First-principles data

* Bi$_2$AlGaO$_6$ [R3]: MACE-MPA-0 (machine-learned potential) formation energy per atom -1.9 eV per atom
* In3Ga2P5 [I-4m2], (100) surface, 4.1 Å film: PBE mean nearest-neighbour (NN) spacing 2.415 Å, extent of the slab's atomic coordinates along the surface normal 3.071 Å, shortest interatomic distance d$_{min}$ 2.303 Å
* Ag1 Be1 Ga1 S3 [P-1], neutral antisite Be on the Ag sublattice, 36-atom cell, μ<sub>i</sub> = μ<sub>i</sub>(pure element): PBE (remark: doubtful: it includes the strain energy of another functional's geometry) E$_{form}$ -0.6 eV
* Hf2S3Se [P3m1], As substituting for S (site 3 of 3), 1 in 12: r2SCAN (remark: doubtful) total spin moment per cell 0.222 μ_B, largest on-site spin moment 0.050 μ_B
* Sb2MnFeO6 [R3]: LDA (remark: not the ground state) largest on-site spin moment 3.624 μ_B
* Fe$_2$AsI [P4mm], ultrathin sheet, 4 layers: PBE+D3(BJ) density of states within about 0.2 eV of the Fermi energy 0.580 states/eV per atom, spin polarisation in the vicinity of the Fermi level -1.30 %, largest on-site spin moment 2.415 μ_B
* BiSb$_3$Se$_6$ [Cm], point defect Mg$_{Sb}$ (site 1 of 3), 1 in 9: r2SCAN (remark: doubtful: it includes the strain energy of another functional's geometry) substitution energy E$_{sub}$ -2.0 eV
* TaNbCN [P3m1], neutral point defect Vac$_{Ta}$, 36-atom cell: PBE density of states within about 0.4 eV of the Fermi energy 0.525 states/eV per atom
* SrMgHfTiO$_6$ [Pmm2]: PBE+U (remark: doubtful: it includes the strain energy of another functional's geometry) ΔH$_{mix}$ relative to Sr$_2$HfTiO$_6$ (P4mm) and Mg$_2$HfTiO$_6$ (P4mm) -0.309 meV/atom
* InGa3P2As2 [Cm], (010) surface, 8.0 Å film: revPBE+D3(BJ) E$_{vac}$ − E$_{VBM}$ 5.0 eV
* (110)-oriented KNaH$_2$ surface [P4/mmm], 12.8 Å film: PBEsol E$_{vac}$ − E$_{VBM}$ 3.7 eV
* PbBr$_2$ (lead bromide) [Cmce], ultrathin sheet, 1 layer: rev-vdW-DF2 conduction band minimum below the vacuum level 4.4 eV
* TaNbAsP [Imm2]: PET-OMat-S (machine-learned potential) lowest zone-centre optic mode frequency (negative when imaginary) 150.9 cm^-1
* V$_3$GeN [Cmcm]: PET-OMAD-S (machine-learned potential) formation energy per atom -0.9 eV per atom
* ZrSnS$_4$ [P2/m]: optB86b-vdW (remark: doubtful: it includes the strain energy of another functional's geometry) formation energy per atom -1.1 eV per atom
* CdSn$_5$O$_6$ [Pmm2], point defect N$_{O}$ (site 2 of 4), 8.33% N: r2SCAN+D3(BJ) a-axis lattice constant 3.686 Å, lattice constant b 11.71 Å, c-axis lattice parameter 4.759 Å, ⟨d$_{NN}$⟩ (dopant site, 4-fold coordination) 2.151 Å, volume change per atom 1.241 %